Simulation summary

DFT-r2SCAN gives neutral helium at an interstitial site in Sc<sub>3</sub>Ir<sub>2</sub>Cu (Cmmm) (24-atom host supercell) a displacement d<sub>max</sub> of the most displaced host atom of 0.476 Å. EAM (force field) gives Pd<sub>3</sub>Ag<sub>4</sub> (Immm) a V/N of 15.9 Å³ per atom.